* AgCsF3 in I4/mcm: r2SCAN+rVV10 density of states N(E) averaged over approximately E_F ± 0.4 eV 0.255 states/eV per atom
* AlGaMn in P4_2/mmc: PBEsol density of states N(E) averaged over approximately E_F ± 0.4 eV 0.567 states/eV per atom, spin polarization around the Fermi energy 3.21 %, maximum local spin moment 1.350 μB
* InCo8Zr3 in P3m1, substitutional Fe on the Co site (site 2 of 4), 1/24 substitution: r2SCAN density of states N(E) averaged over approximately E_F ± 0.4 eV 0.971 states/eV per atom, spin polarization around the Fermi energy -42.75 %, net μ_spin per cell 32.71 μB, maximum local spin moment 2.840 μB
* Co7Rh in P-6m2, substitutional Ru on the Co site (site 2 of 3), 1/21 substitution: PBEsol density of states N(E) averaged over approximately E_F ± 0.4 eV 1.176 states/eV per atom, spin polarization around the Fermi energy -17.06 %, net μ_spin per cell 32.16 μB, maximum local spin moment 1.720 μB
* WNb6C2N5 in P1, neutral N monovacancy (site 3 of 5), 28 atoms/cell: LDA density of states N(E) averaged over approximately E_F ± 0.4 eV 0.304 states/eV per atom
* Co2ZrY in P4/mmm: WC density of states N(E) averaged over approximately E_F ± 0.4 eV 0.747 states/eV per atom, spin polarization around the Fermi energy 3.36 %, maximum local spin moment 0.855 μB
* Ag2MgAsS4 in I-4, neutral Mg monovacancy, 32 atoms/cell: r2SCAN density of states N(E) averaged over approximately E_F ± 0.4 eV 0.281 states/eV per atom
* YMg3Ca2 in P4/mmm, substitutional Zn on the Mg site (14-fold site), 1/12 substitution: r2SCAN+SOC density of states N(E) averaged over approximately E_F ± 0.4 eV 0.830 states/eV per atom